LDA on r²SCAN+rVV10 geometries gives a free-standing (011) slab of polar orthorhombic (Pca21) Hf0.5Zr0.5O2 with 8 cation layers (slab with 1 O replaced per side in a 37 Å² cell (2 F per replaced atom), c as the polar axis, Hf planes alternating with Zr planes, positive/negative faces defined as cut) (remark: not checked against measurements) an energy of the crystal that it was cut from relative to the bulk monoclinic (P21/c) phase of 43.3 meV per cation.
r²SCAN+rVV10 predicts that a free-standing (001) slab of polar orthorhombic (Pca21) HfO2 with 2 cation layers (polar c axis, 2 O replaced by 2 F apiece on each surface per 26 Å² cell, faces labeled by the as-cut polarization) (remark: not checked against measurements) has an energy of the crystal that it was cut from relative to the bulk monoclinic (P21/c) phase of 44.8 meV per cation.